Computed values

MoO(HCl)NCl2 adsorbate on the mixed molybdenum/nitrogen termination of beta-Mo2N(001) | rev-vdW-DF2 (remark: this method missed its lab check; some starts fell apart, so it may be short-lived) | formation energy (reference states: Mo(s), HCl(g), NH3(g), H2O(g), H2(g)): -4.78 eV